Calculated properties

orthorhombic TaV2Si6 (C222) | PET-OMat-S (machine-learned potential) (remark: without LO-TO splitting) | ω_max(Γ) 425 1/cm
tetragonal Ba2IrZnN (P4/mmm) | DFT (LDA) | density of states within about 0.2 eV of the Fermi energy 0.484 states/eV per atom